Calculated properties

[DFT (LDA)] intermetallic Mn3Pt (space group P63/mmc) (remark: doubtful: it includes the strain energy of another functional's geometry): formation energy = -0.23 eV per atom
[PET-OMAD-S (machine-learned potential)] ordered PdAl0.5In1.5 (space group Pn-3m): formation energy = -0.40 eV per atom
[DFT (r2SCAN)] ordered Hf0.75Zr0.25C (space group P4/mmm): formation energy = -1.12 eV per atom
[hybrid DFT (HSE06)] PdSe5 (palladium selenide) (space group P2/m): formation energy = -0.06 eV per atom
[vdW-DF2] intermetallic TiPtZn (space group Cmcm): formation energy = -0.75 eV per atom
[DFT-PBEsol] LaCuC2 (lanthanum copper carbide) (space group Cmcm): formation energy = 0.03 eV per atom
[SevenNet-l3i5 (machine-learned potential)] Br6Rb2Te (space group I4/m): formation energy = -1.16 eV per atom
[PET-OMat-S (machine-learned potential)] RuGe2 (ruthenium germanide) (space group I4/mcm): formation energy = -0.14 eV per atom
[PBEsol+D3(BJ)] Ba2Al3InO8 (space group P3): formation energy = -2.81 eV per atom
[PET-OMat-S (machine-learned potential)] MgLaNi2Si2 (space group P-3m1): formation energy = -0.63 eV per atom
[hybrid DFT (HSE06)] Zr2MgIn (space group Pmmm): formation energy = -0.20 eV per atom
[WC] YIn5O9 (space group Cm) (remark: doubtful: it includes the strain energy of another functional's geometry): formation energy = -2.02 eV per atom
[DFT-PBEsol] Ag2ZnHfTe4 (silver zinc hafnium telluride) (space group I-42m): formation energy = -0.25 eV per atom
[hybrid DFT (HSE06)] intermetallic BaMgIn3 (space group I-4m2): formation energy = -0.44 eV per atom
[BEEF-vdW] HgTlF6 (mercury thallium fluoride) (space group P-1): formation energy = -1.46 eV per atom
[hybrid DFT (HSE06)] ZrTiGe (zirconium titanium germanide) (space group P-62m) (remark: doubtful: it includes the strain energy of another functional's geometry): formation energy = -0.85 eV per atom
[r2SCAN+rVV10] CaAuSi2 (space group P63/mmc): formation energy = -0.28 eV per atom
[r2SCAN+rVV10] In4O5Te (space group C2/m): formation energy = -1.22 eV per atom
[MACE-MPA-0 (machine-learned potential)] RbKAu4P2 (space group I-4): formation energy = -0.38 eV per atom
[DFT (LDA)] ordered Cs0.5Rb0.5TlHgS2 (space group P2) (remark: doubtful: it includes the strain energy of another functional's geometry): formation energy = -0.56 eV per atom
[rMS-RPBEl] ordered Mg0.5Zn0.5GeO3 (space group C2/c) (remark: doubtful: it includes the strain energy of another functional's geometry): formation energy = -1.72 eV per atom
[SCAN] PdCuZnAl (space group P4mm): formation energy = -0.54 eV per atom
[r2SCAN+D3(BJ)-ATM] ordered Mg0.5Cd0.25Zn0.25S (space group P-42m): formation energy = -1.31 eV per atom
[DFT-PBEsol] AgCdCuSe2SiTe2 (space group P1): formation energy = -0.22 eV per atom
[DFT-PBEsol] Ag2BaS2Se2Si (space group Fmm2): formation energy = -0.85 eV per atom
[WC] ordered SnS0.5Se0.5 (space group C2/m) (remark: doubtful: it includes the strain energy of another functional's geometry): formation energy = -0.45 eV per atom
[DFT (r2SCAN)] TlNiF6 (space group R-3): formation energy = -1.93 eV per atom
[RPA@r2SCAN] Li2SiTeO6 (space group R3): formation energy = -2.10 eV per atom
[PET-OMAD-S (machine-learned potential)] ordered Cs0.6Li0.4Br (space group Imm2): formation energy = -1.80 eV per atom
[optB88-vdW] HfS3Se2TeTi2 (space group Cm) (remark: doubtful: it includes the strain energy of another functional's geometry): formation energy = -1.35 eV per atom
[vdW-DF3-opt2] AlAsGaN (space group Pmn21) (remark: doubtful: it includes the strain energy of another functional's geometry): formation energy = -0.36 eV per atom
[DFT (LDA)] Mg4ZnCdSe6 (space group P1) (remark: doubtful: it includes the strain energy of another functional's geometry): formation energy = -1.01 eV per atom